DFT results

1. NaHgSn (space group P63/mmc): r2SCAN+rVV10 density 7.72 g/cm³, signed distance to the hull of all other phases (positive above) 67 meV atom⁻¹, cohesive energy 1.97 eV atom⁻¹, total DOS at the Fermi energy 0.27 per eV per atom
2. Rb2In3 (space group I4/mmm): r2SCAN+rVV10 density 4.62 g/cm³, signed distance to the hull of all other phases (positive above) -18 meV atom⁻¹, cohesive energy 2.18 eV atom⁻¹
3. BaUO4 (space group R-3m): DFT-r2SCAN density 8.12 g/cm³, signed distance to the hull of all other phases (positive above) 79 meV atom⁻¹, cohesive energy 6.51 eV atom⁻¹ [lab value: BaUO4 (orthorhombic, Pbcm): density = 7.56 g/cm³ (298 K)]
4. La2BiO4Br (space group P4mm): DFT-r2SCAN density 6.76 g/cm³, signed distance to the hull of all other phases (positive above) -6 meV atom⁻¹, cohesive energy 5.70 eV atom⁻¹
5. Li3PS4 (space group I-43m): DFT-r2SCAN density 2.09 g/cm³, signed distance to the hull of all other phases (positive above) 64 meV atom⁻¹, cohesive energy 3.49 eV atom⁻¹
6. PbYCuS3 (space group Cmcm): r2SCAN+rVV10 density 5.91 g/cm³, signed distance to the hull of all other phases (positive above) -10 meV atom⁻¹, cohesive energy 4.79 eV atom⁻¹ [lab value: PbYCuS3 (orthorhombic): density = 5.818 g/cm³ (calculated from X-ray cell)]
7. Tl4SrI6 (space group P4/mnc): r2SCAN+rVV10 density 6.45 g/cm³, cohesive energy 2.86 eV atom⁻¹
8. Nb3Re (space group Fm-3m): DFT-r2SCAN density 11.41 g/cm³, signed distance to the hull of all other phases (positive above) 5 meV atom⁻¹, cohesive energy 6.94 eV atom⁻¹, total DOS at the Fermi energy 0.65 per eV per atom